Cd<sub>2</sub>InBi<sub>5</sub>(1 0 -1) (space group Cm, No. 8)
functional: r2SCAN+rVV10
surface energy: 0.47 J/m2

orthorhombic Ni<sub>4</sub>Nb<sub>2</sub>O<sub>9</sub>(1 0 0) (space group Pbcn, No. 60)
functional: r2SCAN+rVV10
surface energy: 1.40 J/m2

β1-Cu3Al (space group Fm-3m), (111) surface
functional: DFT (r2SCAN)
surface energy: 1.84 J/m2

Al$_{10}$Fe$_2$Ce (space group Cmcm, orthorhombic), (0 2 1) face
functional: DFT (r2SCAN)
surface energy: 1.41 J/m2

AgPtPS<sub>2</sub>(1 5 0) (space group Cmc2<sub>1</sub>, No. 36)
functional: DFT (r2SCAN)
surface energy: 0.75 J/m2

Cd3BeSe4 (space group P-43m), (100) surface
functional: r2SCAN+rVV10
surface energy: 0.65 J/m2

Cu<sub>4</sub>HfTe<sub>4</sub>(1 0 0) (space group P-43m, No. 215)
functional: r2SCAN+rVV10
surface energy: 0.45 J/m2

YHf2B6 (space group P6/mmm), (30-32) surface
functional: DFT (r2SCAN)
surface energy: 2.86 J/m2

Al<sub>2</sub>VO<sub>5</sub>(0 1 1) (space group Cmcm, No. 63)
functional: r2SCAN+U+rVV10
surface energy: 1.17 J/m2

La<sub>2</sub>IrGa(1 0 -1) (space group P2<sub>1</sub>/m, No. 11)
functional: DFT (r2SCAN)
surface energy: 0.67 J/m2

Cu<sub>2</sub>ZnIn<sub>2</sub>S<sub>5</sub>(1 0 0) (space group Cm, No. 8)
functional: DFT (r2SCAN)
remark: may be polar
surface energy: 0.68 J/m2

LaGdAl4 (space group F-43m), (100) surface
functional: DFT (r2SCAN)
surface energy: 1.31 J/m2